First-principles data

Formula; Symmetry; Method; Atomic volume [Å^3/atom]
Cd4 S1 Se2 Te1; I4̄2m; AM05; 28.6
Sc2Ni4AlSi3; P-4m2; PBEsol; 13.8
V3S3Se2Te; P3m1; rev-vdW-DF2; 19.2
Ba2CoCuN; P4/mmm; r2SCAN; 22.9